First-principles data

formula, symmetry, theory, result, experimental value
Ca3Fe2O7, Cmc21, DFT-r2SCAN, volumetric mass density 4.22 g/cm^3; energy above the convex hull of competing phases 2 meV/atom; atomization energy per atom 5.39 eV/atom; total density of states (TDOS) at EF 0.15 per eV per atom, -
Ti4GeB4N, P-6m2, DFT-r2SCAN, volumetric mass density 5.21 g/cm^3; energy above the convex hull of competing phases 63 meV/atom; atomization energy per atom 6.35 eV/atom; total density of states (TDOS) at EF 0.43 per eV per atom, -
Fe2GeS4, I-4, DFT-r2SCAN, volumetric mass density 3.60 g/cm^3; energy above the convex hull of competing phases -3 meV/atom; atomization energy per atom 4.07 eV/atom, -
HgSiN, P-3m1, r2SCAN+rVV10, volumetric mass density 8.27 g/cm^3; energy above the convex hull of competing phases 286 meV/atom; atomization energy per atom 3.95 eV/atom; total density of states (TDOS) at EF 0.19 per eV per atom, -
In2Ti9N8, P-3m1, DFT-r2SCAN, volumetric mass density 6.03 g/cm^3; atomization energy per atom 6.16 eV/atom; total density of states (TDOS) at EF 0.444 per eV per atom, -
Al2WN3, P3m1, DFT-r2SCAN, volumetric mass density 7.39 g/cm^3; energy above the convex hull of competing phases 362 meV/atom; atomization energy per atom 5.81 eV/atom; total density of states (TDOS) at EF 0.19 per eV per atom, -
Sc3AsSe3, I4132, r2SCAN+rVV10, volumetric mass density 4.62 g/cm^3; energy above the convex hull of competing phases 8 meV/atom; atomization energy per atom 5.26 eV/atom, -
PdS, P63/mmc, DFT-r2SCAN, volumetric mass density 7.08 g/cm^3; energy above the convex hull of competing phases 222 meV/atom; atomization energy per atom 3.77 eV/atom; total density of states (TDOS) at EF 0.44 per eV per atom, "PdS (P42/m): cohesive energy = 724 kJ/mol (heats of formation); PdS (tetragonal, P42/m): density = 6.7 g/cm³ (298 K)"
YC, Cm, DFT-r2SCAN, volumetric mass density 4.47 g/cm^3; atomization energy per atom 6.24 eV/atom; total density of states (TDOS) at EF 0.295 per eV per atom, -
MgCdSb4, C2, r2SCAN+rVV10, volumetric mass density 5.56 g/cm^3; energy above the convex hull of competing phases 28 meV/atom; atomization energy per atom 2.52 eV/atom, -
Ag2CdGeS4, P-42m, DFT-r2SCAN, volumetric mass density 4.76 g/cm^3; energy above the convex hull of competing phases 32 meV/atom; atomization energy per atom 3.23 eV/atom, "Ag2CdGeS4 (orthorhombic, Pmn2_1, Pmn21): density = 4.8334 g/cm³ (X-ray density)"
ThRhPd2, Cmcm, r2SCAN+rVV10, volumetric mass density 12.78 g/cm^3; energy above the convex hull of competing phases 34 meV/atom; atomization energy per atom 6.11 eV/atom; total density of states (TDOS) at EF 0.62 per eV per atom, -
ordered YSe0.75S0.25, R-3m, r2SCAN+rVV10, volumetric mass density 5.63 g/cm^3; energy above the convex hull of competing phases 7 meV/atom; atomization energy per atom 5.67 eV/atom; total density of states (TDOS) at EF 0.38 per eV per atom, -
BiIn3Te4, I4/mmm, r2SCAN+rVV10, volumetric mass density 7.13 g/cm^3; energy above the convex hull of competing phases 65 meV/atom; atomization energy per atom 2.88 eV/atom; total density of states (TDOS) at EF 0.59 per eV per atom, -
Be2Mn2Al3Rh5Se16, P2, DFT-r2SCAN, volumetric mass density 5.88 g/cm^3; energy above the convex hull of competing phases 20 meV/atom; atomization energy per atom 4.06 eV/atom, -
Ba4YN3, R-3m, DFT-r2SCAN, volumetric mass density 4.97 g/cm^3; energy above the convex hull of competing phases 99 meV/atom; atomization energy per atom 4.16 eV/atom; total density of states (TDOS) at EF 0.52 per eV per atom, -